Computed values

Calculations on orthorhombic SnZnAg$_{2}$S$_{2}$Te$_{2}$ in Fmm2 with LDA yield a volume of 25.8 Å³ per atom.
Calculations on trigonal Al$_{2}$GaP$_{3}$ in P3m1 with TASK yield a calculated smallest direct gap of 3.175 eV.